Simulation summary

Calculations on La2 Mn1 Pt4 Si3 (P-4m2) with r²SCAN (remark: not the ground state) yield a density of states within about 0.4 eV of the Fermi energy of 0.545 states/eV per atom, a spin polarisation near the Fermi level of -8.15 % and a highest spin magnetic moment among all atomic sites of 4.008 μB.
Calculations on a (101)-oriented surface of Ba1 Ge2 Rh2 (I4/mmm) (7.9 Å film) with HISS yield a calculated VBM–CBM gap of 0.00 eV.
Calculations on As9 Bi1 In8 (Cm) (middle pair) with DFT-LDA yield a calculated HOMO-LUMO gap of 0.089 eV.
With r²SCAN, we obtain for L12 Fe3Ge a unit-cell parameter a of 3.667 Å. Experimentally, Fe3Ge (Pm-3m) has a = 3.66 Å (cubic L1_2 (ε1)).
Calculations on a Se-on-Br substitution (Se_{Br}) in Br2 Cl4 Cs2 Sn1 (I4/mmm) (1 in 8) with r2SCAN+D3(BJ) yield a calculated maximum gap around the Fermi energy of 1.501 eV and a calculated HOMO-LUMO gap of 0.000 eV.
Calculations on ordered Cd0.5Hg0.5S (Pna21) with r²SCAN yield an atomic volume of 25.7 A^3/atom.
Calculations on a Zr-on-Ti substitution (Zr_{Ti}) (13-fold site) in Au3 Mn1 Ti4 (P4/mmm) (6.25% Zr) with r2SCAN+rVV10 (remark: doubtful) yield a total magnetic moment per cell of 9.229 μB.
Calculations on HfZr4C5 (C2/m) with r2SCAN+rVV10 yield a density of states within about 0.4 eV of the Fermi energy of 0.137 states/eV per atom.
With GGA-PBEsol, we obtain for an As-on-Ge substitution (As_{Ge}) (site 4 of 9) in Ge9 Si2 Sn1 (Cm) (1 in 27) (remark: doubtful) a substitution energy E_sub of 0.48 eV.
With mBEEF, we obtain for a Si-on-Bi substitution (Si_{Bi}) in Ag4 Bi1 Sb1 (F-43m) (1 in 4) a density of states within about 0.4 eV of the Fermi energy of 0.399 states/eV per atom.
With HSE, we obtain for a (010)-oriented surface of Mn1 N3 Sr1 Zr1 (P21/m) (9.9 Å film) a highest spin magnetic moment among all atomic sites of 2.352 μB.
Calculations on Br2 Cl4 Pt1 Ra1 (C2) with HSE yield an atomic volume of 30.6 A^3/atom.
With GGA-PBEsol, we obtain for Pd5Ag3 (Cmmm) a density of states within about 0.4 eV of the Fermi energy of 0.882 states/eV per atom, a Voigt–Reuss–Hill shear modulus of 51.70 GPa, a Young's modulus E in the Hill approximation of 140.7 GPa, a Poisson's ratio from the Hill-averaged bulk and shear moduli of 0.361, a vL (polycrystal) of 4.515 km/s and a polycrystalline transverse sound velocity of 2.107 km/s.
With r²SCAN, we obtain for a neutral C interstitial defect (C_{i}) in In4 Ta1 Ti5 (P4/mmm) (40-atom cell, from the pure elements) a defect formation enthalpy ΔHf of -2.27 eV.
With r2SCAN+D3(BJ)+SOC, we obtain for a (10-10)-oriented surface of Al3 Ge2 Pt1 Y3 (P-62m) (12.0 Å film) an electron work function of 2.99 eV.
With r²SCAN, we obtain for a (10-10)-oriented surface of ordered Hg0.5Zn0.5O (R-3m) (3.7 Å film) a surface energy of 1.19 J/m2.
With DFT-LDA, we obtain for a two-dimensional (2D) nanosheet of Co1 I1 Te1 (C2/m) (1 layer) a formation energy per atom of -0.21 eV/atom.
With DFT-LDA, we obtain for Ag1 Al1 Cu1 (I4mm) (remark: doubtful: it includes the strain energy of another functional's geometry) a formation energy per atom of -0.13 eV/atom.
With GGA-PBEsol, we obtain for the (11-20) surface of TiSiC2 (P3m1) (6.5 Å film) an electron affinity χ of 3.49 eV.
Calculations on a neutral Se-on-S antisite in ZnIn2SSe3 (P1) (35-atom cell, from the pure elements) with GGA-PBEsol yield a defect formation enthalpy ΔHf of 0.15 eV.
Calculations on a (010)-oriented surface of Al1 O4 W1 (P21/c) (9.0 Å film) with r²SCAN yield a surface energy of 1.16 J/m2.
With vdW-DF2, we obtain for neutral interstitial Ba (Ba_{i}) in Au1 Ba2 (I4/mmm) (27-atom cell, Ba-rich) (remark: doubtful: it includes the strain energy of another functional's geometry) a defect formation enthalpy ΔHf of 2.95 eV.
With HISS, we obtain for the (110) surface of Ga2NP (Pmc21) (6.1 Å film) a calculated VBM–CBM gap of 3.13 eV.
Calculations on Si substituting for Al (next to 3 P and 1 Sb) in Al5PAsSb3 (R3m) (1 in 20) with HSE (remark: doubtful: it includes the strain energy of another functional's geometry) yield a substitution energy E_sub of 2.08 eV.
With HSE, we obtain for Cs3K2AgSb2 (R-3m) a calculated VBM–CBM gap of 1.60 eV.
With DFT-LDA, we obtain for Al1 Hf2 (P63/mmc) an atomic volume of 18.8 A^3/atom.
With BEEF-vdW, we obtain for Te2 Zr3 (I4/mmm) a density of states within about 0.4 eV of the Fermi energy of 0.780 states/eV per atom.
Calculations on a (110)-oriented surface of Pt3 V2 Zn1 (P4/mmm) (7.7 Å film) with BLYP (remark: doubtful: it includes the strain energy of another functional's geometry) yield a surface energy of 1.73 J/m2.
With HISS, we obtain for a (010)-oriented surface of La2 N4 W1 (Fddd) (5.3 Å film) (remark: doubtful: it includes the strain energy of another functional's geometry) a surface energy of 1.22 J/m2.
Calculations on a (0001)-oriented surface of Al4 Co1 Pt2 (R-3m) (6.8 Å film) with r2SCAN+SOC (remark: doubtful: the average over energy may be far from the value at the Fermi level itself, and can even change the other way) yield a density of states within about 0.2 eV of the Fermi energy of 0.205 states/eV per atom.
With HSEsol, we obtain for a Fe-on-Ni substitution (Fe_{Ni}) in Al4 Co1 Ir2 Ni1 (P4/mmm) (1 in 4) a density of states within about 0.4 eV of the Fermi energy of 0.178 states/eV per atom, a spin polarisation near the Fermi level of 28.25 %, a total magnetic moment per cell of 4.116 μB and a highest spin magnetic moment among all atomic sites of 1.331 μB.
With PET-OMAD-S (machine-learned potential), we obtain for Ir1 Mo1 V2 Zr2 (Cmcm) a formation energy per atom of -0.40 eV/atom.